DFT results

Compound; Space group; Theory; Ba 5p electron count per atom (filled states); Centroid of the occupied Ba 5p PDOS (EF = 0) [eV]; Pt 5d electron count per atom (filled states); Centroid of the occupied Pt 5d PDOS (EF = 0) [eV]; Zn 3d electron count per atom (filled states); Centroid of the occupied Zn 3d PDOS (EF = 0) [eV]
Ba3PtZn3; C2/m; r2SCAN; 6.0; -14.21; 9.5; -3.03; 10; -7.37